compound & space group & system & theory & remark & net spin on all the F atoms [electrons] & net spin on all the Hf atoms [electrons] & net spin on all the La atoms [electrons] & net spin on all the O atoms [electrons] \\
\hline
o-hafnium oxide & Pca2$_{1}$, orthorhombic & $\mathrm{La_{Hf}}$–$\mathrm{F_{O}}$ pair, q = -1, S = 1/2, 3-fold coordinated O site with a mean Hf–O distance of 2.10 Å, approximate C1 symmetry & DFT-HSE06 & this charge is never the stable one; the electron may be partly the host's own & 0.01 & 0.62 & 0.00 & 0.36 \\